Computed values

Compound & Symmetry & System & Method & Remark & Result \\
\hline
hydrogen-terminated germanium (110) with one Ge-H bond per top-layer atom & - & etch step (*Ge)(*GeH)2Ge• + ClF3(g) → (*Ge)(*GeH)2GeF + ClF2(g) (the dangling bond taking F from ClF3), 1.36 nm² cell & RPBE//r2SCAN+rVV10 & not checked against measurements; other bonds change too & energy change on forming the adsorbed products from the separated reactants -4.19 eV \\
elementary step *CH₃CH → *CH₃C + *H on the Ni/Si-terminated (010) facet of NiSi in the cell setting with b < a < c & - & - & RPBE//rev-vdW-DF2 & - & activation barrier relative to the adsorbed reactant 0.89 eV \\
the W adatom on Si-terminated C11b WSi2(101) & - & ideal cut, lowest-energy termination & r2SCAN + transition-state theory with r2SCAN vibrations & this method missed its lab check on pure metals' adatoms; uses lower magnetic states in which it wasn't relaxed; this ideal face wouldn't be stable in equilibrium & log10 of the defect diffusion coefficient along [010] in cm²/s at 300 °C -10.9 \\
Co diffusion along the (10-12)[1-210] symmetric tilt grain boundary in hcp Ru & - & - & DFT-PBEsol & the same calculation in r2SCAN missed its lab check; may depend on the cell's width & activation energy in the easiest direction minus the bulk value -1.13 eV; activation energy of the triple product sδD_gb minus that of bulk diffusion (easiest direction) -1.68 eV \\
amorphous ternary oxide containing indium and gallium in a mole ratio of 2 to 1 & - & H atom (neighbours In at 1.78 Å (which has 5 O), In at 1.93 Å (4 O); nearest O at 2.48 and 2.51 Å) at interstitial H (charge -1; as H on metal; nearest metals In at 1.8 Å, In at 1.9 Å, In at 2.9 Å, In at 3.0 Å and Ga at 3.7 Å) & HSE06 on r2SCAN geometries & such values missed their lab check, which had only other elements; a learned potential made the glass; usually not the lowest form at this charge & C_Q(²H) 0.071 MHz; EFG asymmetry parameter η 0.30 \\
alpha-quartz silicon dioxide & No. 154 & complex formed by an oxygen vacancy defect and a tin dopant on a silicon site, in its lowest form at each charge & DFT-HSE06 & the supercell may bias an open shell's anisotropy; not checked against measurements & strain derivative of the defect formation energy, dE_f/dε, for biaxial tension in the (001) plane, q = -1, EF at the VBM -39 meV/%; rate of change of the formation energy with uniaxial-stress tensile strain along [100], q = -1, Fermi energy at the valence band edge, lowest value over orientations -46 meV/%; max ∂E_form/∂ε for [100] uniaxial stress, tension positive, maximum taken over orientations, charge state q = -1, εF = VBM -1 meV/% \\
wurtzite GaN & P63mc & Mn on Ga's site next to Zn on Ga's site, charge +1, spin 1, about Cs symmetry, nucleus: Ga with 4 N at 1.93 to 2.02 Å, 3.2 Å from the atom with the most spin, mean of 2 alike & PBEsol on HSE06 geometries & - & ⁶⁹Ga quadrupolar coupling constant CQ 22.8 MHz; spin density integrated over the atom's Voronoi cell 0.010 electrons \\
monoclinic hafnium dioxide & No. 14 & complex formed by a zirconium dopant on a hafnium site and a strontium dopant on a hafnium site, charge -2, atom: Zr with 7 O at 1.94 to 2.29 Å, part of the defect & r2SCAN ΔSCF & such values missed their lab check, which had only other elements & Zr 3d binding energy minus that of zirconium substituting for hafnium in charge state 0 -0.62 eV; Zr 3d BE shift due to initial-state effects, relative to the Zr-on-Hf defect at q = 0 -0.64 eV; final-state component of the Zr 3d CLS (vs. Zr_Hf with q = 0) 0.02 eV \\
4-atom tantalum cluster supported on β-Si₃N₄(10-10) bearing 4.5 NH₂ and 4.5 NH per square nanometre & - & lowest heaped or upright form & r2SCAN+rVV10 & may include a change of the surface itself & r_min(Ta-Ta) within the cluster 2.57 Å; shortest interatomic distance to H in the surface 2.07 Å; sum of the Bader charges of the cluster atoms 0.45 e; cluster-projected net spin moment, Hirshfeld scheme 0.2 μB; adhesion energy relative to the free cluster frozen in its supported geometry (positive = bound) 3.76 eV \\
cubic boron nitride & - & tungsten dopant on a boron site, charge +1, 2 unpaired electrons & HSE06 (partly with r2SCAN force constants) + T-matrix & not checked against measurements; the defect's scattering is probably a little low; a charged defect's resonance can depend on the cell's size; leaves out scattering by the defect's spin or reorientation; from a small supercell, whose images affect the defect strongly & minimum resonant phonon-scattering frequency, sharp or broad, from the phase shifts δ(ω) 3.5 THz \\
zinc-blende gallium(III) arsenide & No. 216 & interstitial carbon, net spin 1 μB at charge +1 and 2 μB at charge 0, in a metastable form at charge +1 & DD-r2SCAN & the spin is unsure & (0/+1) donor level above the valence band 0.18 eV; (0/+1) donor level below the conduction band 1.16 eV \\
SiO₂ on 4H-SiC(0001) and (000-1) & - & Si vacancy (charge -2; 5.8 Å into the 4H-SiC from the interface at the Si face (0001) of 4H-SiC; nearest its centre are C at 1.9 Å, C at 1.9 Å and C at 2.1 Å) in a stack & PBEsol on HSE06 geometries & atoms' shifts narrowly missed their lab check; one small model of the interface & mean initial-state C 1s core-level shift (CLS) in binding energy due to the defect for 2 atoms at 1.9 Å from its centre -2.25 eV; initial-state C 1s BE with the defect minus that without it, for one atom 2.1 Å from the defect center -1.11 eV; initial-state Si 2p BE with the defect minus that without it, for one atom 2.3 Å from the defect center 0.13 eV; initial-state C 1s BE with the defect minus that without it, for one atom 2.5 Å from the defect center -0.09 eV; initial-state Si 2p core-level shift (CLS) in binding energy due to the defect for a single atom at 2.9 Å from its centre (3rd highest in value of 3 inequivalent sites there) -1.28 eV; initial-state Si 2p chemical shift caused by the defect, mean over 2 atoms at d = 2.9 Å from the defect's centre, the 2nd highest of 3 groups there -1.16 eV \\
Cl atom on Si-terminated IrSi(011) with axes b < a < c and an existing Cl coverage of 7.6 nm⁻² & - & 1.57 nm² cell & RPBE//rev-vdW-DF2 & the same calculation in rev-vdW-DF2 missed its lab check on clean surfaces; the layer rearranges into a higher form than its reference, and a lower one may exist & adsorption energy E_ads (negative = bound) -1.64 eV; change in adsorbate binding energy from the clean surface (positive = weakened, negative = strengthened) 1.66 eV \\
shorted MFM stack of HfN(110)/o-Hf₀.₅Zr₀.₅O₂(001) (Pca21)/HfN(110) & - & 8 cation planes thick, ordered alloy, rock-salt HfN strained to fit the film, abrupt single-domain model, polarization counted from cubic fluorite & PBEsol on r2SCAN+rVV10 geometries & the same calculation in HSE06 missed its lab check; the electrode is strained by up to 5.1%; a band edge may be pinned at the Fermi level; electrons in the film probably pin an interface's barrier & Φn (P pointing away from the interface) 0.75 eV; electron Schottky barrier height with polarization pointing toward the interface 0.20 eV; hole Schottky barrier height with polarization pointing away from the interface 3.26 eV; p-type SBH (polarization into the interface) 3.81 eV \\
amorphous In-Ga-Zn-O (In:Ga:Zn = 1:4:1) & - & Ga atom (bonded to 4 O at 1.82 to 1.88 Å) (the highest in coupling of 3 such), defect-free, quenched sample 4 & LAK on r2SCAN geometries & such values missed their lab check; a learned potential made the glass & ⁷¹Ga QCC (C_Q) 17.6 MHz \\
Cu monomer at an A step (square microfacet) on Ag(111) & - & - & transition-state theory on RPBE with r2SCAN+rVV10's prefactor & the same calculation in r2SCAN+rVV10 missed its lab check on barriers; the prefactor is assumed, and may be tenfold off & rate constant k(25 °C) per path for descent of the step by the exchange mechanism 4e+08 s⁻¹; rate constant k(100 °C) per path for descent of the step by the exchange mechanism 2.2e+09 s⁻¹; rate constant k(250 °C) per path for descent of the step by the exchange mechanism 1.6e+10 s⁻¹; rate constant k(400 °C) per path for descent of the step by the exchange mechanism 4.6e+10 s⁻¹ \\
gaseous Rh(CH3N(CH3)NH)Cl2 & - & - & PW6B95-D3(BJ)//ωB97X-D3(BJ) & - & relative energy of the triplet state (singlet taken as zero) 24.6 kJ/mol \\
interstitial O near the interface of amorphous HfO2 on amorphous InGaZnO4 & - & 1.1 Å into the amorphous InGaZnO4 from interface 1, bonded to 1 Hf + 1 O + 1 Zn at charge +2, bonded to 2 In + 1 Zn at charge -2 & DFT-HSE06 & one site in one model; includes a wider rearrangement of the stack; the defect moves or rebonds away from this site; not converged with the cell's size; this method missed its lab check & thermodynamic transition level ε(+2/-1) relative to the valence band maximum of amorphous InGaZnO₄ 1.25 eV; depth of the (+2/-1) defect level below the conduction band edge of amorphous InGaZnO₄ 1.38 eV; thermodynamic transition level ε(+2/-1) relative to the valence band maximum of amorphous HfO₂ 0.99 eV; depth of the (+2/-1) defect level below the conduction band edge of amorphous HfO₂ 4.57 eV \\
an N vacancy with added H near the interface of Si3N4 on the polar faces of Al0.25Ga0.75N & - & 1.4 Å into the Al0.25Ga0.75N from interface 1, the metal face, (0001), of Al0.25Ga0.75N against Si3N4 & DFT-HSE06 & one site in one model; a metastable level; the passivant doesn't stay bonded at the defect; its depth differs with its charge; this method missed its lab check & trap energy ET − EV for the +4/+3 transition, with respect to the Al₀.₂₅Ga₀.₇₅N valence band 0.45 eV; trap energy ET − EV for the +3/+2 transition, with respect to the Al₀.₂₅Ga₀.₇₅N valence band 0.19 eV \\
Ge on Ga's site with added H near the interface of Al2O3 on GaN(0001) & - & 3.5 Å into the GaN from interface 1, the Ga face, (0001), of GaN against Al2O3 & DFT-r2SCAN & one site in one model; the passivant doesn't stay bonded at the defect; its depth differs with its charge; the same calculation in HSE06 missed its lab check & trap energy ET − EV for the +2/0 transition, with respect to the GaN valence band 2.33 eV \\
Ni₂Si (dinickel silicide) & No. 62 & added Al atom, having taken the site of one Si, which it pushed off & DFT-r2SCAN & - & Al Bader charge 2.10 e; Al magnetic moment 0 μB; Ω_rel 19.9 Å³; shortest aluminum-nickel distance 2.34 Å; shortest aluminum-silicon distance 2.61 Å \\
amorphous ternary oxide containing gallium and zinc in a mole ratio of 1 to 1 & - & O atom (bonded to 2 Ga and 1 Zn at 1.87 to 1.97 Å), defect-free, quenched sample 3 & r2SCAN with semicore states & such values missed their lab check; a learned potential made the glass & ¹⁷O quadrupole coupling constant (C_Q) 3.97 MHz \\
bare anatase TiO₂(101) & - & reaction Ti(acnac)2* + Hacnac(g) → Ti(acnac)3* + H* (on O) (acnac = 4-iminopent-2-en-2-olate) at a top Ti atom (originally bonded to 5 O), 1.55 nm² cell & ωB97M-V//r2SCAN+rVV10 & not checked against measurements; a state may be metastable; crowded by its periodic images & reaction energy for uptake of the ligand -0.87 eV \\
gas-phase dissociative ionization e⁻ + Co(vtms)(CO)2(NO) → Co(vtms)(CO)(NO)⁺ (rearranged) + CO + 2 e⁻ & - & vtms: vinyltrimethylsilane & ωB97M-V//ωB97X-D3(BJ) & not checked against measurements; far from the other functionals; spin-contaminated & thermochemical threshold at 0 K 7.56 eV \\
Ga vacancy near the pseudomorphic Al₀.₂₅Ga₀.₇₅N/GaN(0001) interface & - & 1.6 Å into the Al0.25Ga0.75N from interface 1, the Ga face, (0001), of GaN against Al0.25Ga0.75N, at a site bonded to 4 N, Fermi level at the VBM of GaN, against α-Ga & DFT-HSE06 & one site in one model; a hybrid's energy for a metal is a doubtful reference; not checked against measurements & formation energy of the defect with charge q = 0 7.82 eV; formation energy of the defect with charge q = -1 9.21 eV; formation energy of the defect with charge q = -2 10.94 eV; formation energy of the defect with charge q = -3 13.16 eV \\
initially bare 4H-SiC(11-20), after adsorbing 7.5 F per nm² & - & 1.07 nm² cell & HSE06//r2SCAN+rVV10 & r2SCAN+rVV10 missed its lab check on level shifts & valence-band maximum (VBM) of the upper half-slab on the absolute vacuum scale -7.61 eV; LUMO energy of the top half of the slab with respect to the vacuum level -5.66 eV \\
N_O near the a-Al₂O₃/a-InGaZn₄O₇ interface & - & 0.0 Å into the amorphous Al2O3 from interface 1, at a site bonded to 2 Al + 2 Zn, Fermi level at the VBM of amorphous InGaZn4O7, against N2 molecules and O2 molecules & HISS & one site in one model; includes a wider rearrangement of the stack; not checked against measurements & formation energy of the defect with charge q = +3 -0.19 eV; formation energy of the defect with charge q = +2 0.85 eV \\
the product complex of the gas-phase protolysis WH(O)2Cl + H2 → WH2(O)2 + HCl & - & singlet & ωB97X-D3(BJ) & - & scissile W–Cl bond distance 2.70 Å; Mayer bond order of the W–Cl bond broken in the reaction 0.35; interatomic distance for the H–H bond that undergoes cleavage 2.46 Å; Mayer index for the H–H bond that undergoes scission 0.00; W-H bond distance (bond that forms during the reaction) 1.73 Å; W-H Mayer bond order (bond formed by the reaction) 0.95 \\
BiSbTe₃ & No. 10 & iodine dopant on a tellurium site, an ordered alloy, on the 2n site with 1 Sb + 2 Bi neighbours at a mean 3.04 Å & DFT-HSE06 & - & distance between I and its nearest neighbor Bi in the +1 charge state 3.24 Å; off-center displacement of I (charge state +1) 0.05 Å \\
Si vacancy near the interface of pseudomorphic Si on Si₀.₇₅Ge₀.₂₅(001) & - & 7.4 Å into the Si from interface 1, at a site bonded to 4 Si & HISS & one site in one model; one charge is only metastable; the same calculation in HSE06 missed its lab check & trap energy ET − EV for the +2/+1 transition, with respect to the Si₀.₇₅Ge₀.₂₅ valence band -0.08 eV; trap energy ET − EV for the -1/-2 transition, with respect to the Si₀.₇₅Ge₀.₂₅ valence band 1.11 eV \\
baddeleyite (zirconium oxide) & - & boron dopant on a zirconium site, charge -1, B relaxed off the site, like an interstitial beside a vacancy, no free-carrier scattering, 1e20 defects/cm³ & HSE06 (partly with r2SCAN force constants) + T-matrix and Boltzmann transport & the same calculation in r2SCAN missed its lab check on dopants that give free carriers; the host's anharmonic force constants fit less well than usual & average phonon-defect relaxation rate 1/τ at 8 THz, mass mismatch only 54 ns⁻¹ \\
amorphous In-Ga-Zn oxide (In:Ga:Zn = 1:3:2) & - & O atom (bonded to 1 In, 1 Ga and 2 Zn; 3.57 Å from the defect) at an O vacancy holding one H (charge -1; as H on metal; the missing O was bonded to 2 Ga and 1 Zn; nearest metals Ga at 1.6 Å, Zn at 1.7 Å, Ga at 1.9 Å, Ga at 2.9 Å and Zn at 3.4 Å) & DFT-r2SCAN & such values missed their lab check; a learned potential made the glass; it may ionize in a larger cell; metals trap two of the electrons, and in HSE06 such forms are almost never as stable as charge +1 & ¹⁷O quadrupole coupling constant (C_Q) 2.97 MHz; EFG asymmetry parameter η 0.25 \\